Computed values

1. wurtzite ZnS with Mg on 50% of the cation sites, stress-free, one quasi-random Zn24Mg24S48 cell, lowest unconstrained path found for polarization reversal in 48 formula units: r²SCAN+rVV10 (remark: not checked against measurements) energy barrier for polarization reversal 67.9 meV per formula unit
2. polar orthorhombic (Pca21) HfO2 with Y on 6.25% of the cation sites and compensating vacancies on 1.56% of the O sites, (001) film at -2% biaxial strain, one quasi-random Hf30Y2O63 cell, uniform polarization reversal with oxygen crossing the cation planes, through Pbcm: HSE06 on r²SCAN+rVV10 geometries (remark: not checked against measurements) energy barrier for polarization reversal 164.6 meV per formula unit
3. Sr/Nb co-substituted Pca2₁ HfO₂ (Sr on 3.12% of cation sites, Nb on 6.25% of cation sites), stress-free, one quasi-random Hf29Nb2SrO64 cell, uniform polarization reversal with the polar and spacer layers swapping roles: r²SCAN+rVV10 (remark: not checked against measurements; another path to the same state is lower) energy barrier for polarization reversal 78.3 meV per formula unit
4. Pca2₁ ZrO₂ with 3.12% Be on cation sites, compensated by vacancies on 1.56% of O sites, (001) film at 0% biaxial strain, one quasi-random Zr31BeO63 cell, uniform polarization reversal through the tetragonal structure: r²SCAN+rVV10 (remark: not checked against measurements) energy barrier for polarization reversal 22.4 meV per formula unit, end-point energy difference of the switching path (final minus initial) at fixed dopant arrangement 4.8 meV per formula unit, ferroelectric polarization Ps along c, half of the total reversal 2P_s 49.0 μC/cm²
5. polar orthorhombic (Pca21) Hf0.25Zr0.75O2 with Mg on 3.12% of the cation sites and compensating vacancies on 1.56% of the O sites, stress-free, one quasi-random Zr24Hf7MgO63 cell, lowest unconstrained path found for polarization reversal in 32 formula units: DFT (PBEsol) (remark: not checked against measurements; its saddle is one of uniform reversal) energy barrier for polarization reversal 33.2 meV per formula unit
6. Pca2₁ HfO₂ with 3.12% Be on cation sites, compensated by vacancies on 1.56% of O sites, (001) film at -2% biaxial strain, one quasi-random Hf31BeO63 cell, uniform polarization reversal through the tetragonal structure: DFT (r2SCAN) (remark: not checked against measurements; the tetragonal structure is distorted) energy barrier for polarization reversal 59.3 meV per formula unit, end-point energy difference of the switching path (final minus initial) at fixed dopant arrangement 6.0 meV per formula unit, ferroelectric polarization Ps along c, half of the total reversal 2P_s 54.2 μC/cm²
7. Y/Ta co-substituted Pca2₁ HfO₂ (Y on 6.25% of cation sites, Ta on 6.25% of cation sites), (001) film at 0% biaxial strain, one quasi-random Hf28Y2Ta2O64 cell, uniform polarization reversal with the polar and spacer layers swapping roles: r²SCAN+rVV10 (remark: not checked against measurements) energy barrier for polarization reversal 72.0 meV per formula unit, end-point energy difference of the switching path (final minus initial) at fixed dopant arrangement -1.9 meV per formula unit, ferroelectric polarization Ps along c, half of the total reversal 2P_s 53.5 μC/cm²
8. polar orthorhombic Hf₀.₅Zr₀.₅O₂ (space group 29) with a cation-site Ti fraction of 12.5%, (001) film at 0% biaxial strain, one quasi-random Hf14Zr14Ti4O64 cell, uniform polarization reversal with the polar and spacer layers swapping roles: r²SCAN+rVV10 (remark: not checked against measurements) energy barrier for polarization reversal 51.4 meV per formula unit, end-point energy difference of the switching path (final minus initial) at fixed dopant arrangement 0.2 meV per formula unit, ferroelectric polarization Ps along c, half of the total reversal 2P_s 52.3 μC/cm²